DFT results

A two-dimensional structure of Mo2S2SeTe in Cm (2-layer) was studied in PBE+D3(BJ) (remark: doubtful), where its ionization potential (IP) equals 3.8 eV.

Within optB86b-vdW, a sheet of BiAsSeTe2 in R3m (3 layers) (remark: doubtful) is found to have an ionization potential (IP) of 5.1 eV.